DFT results

Formula & Method & Remark & Formation energy (against CH4(g) and H2(g)) [eV] \\
\hline
CH2C(C)C(C)CHCHC adsorbed on Ru(0001) & optB88-vdW//rev-vdW-DF2 & the same calculation in rev-vdW-DF2 missed its lab check & 7.70 \\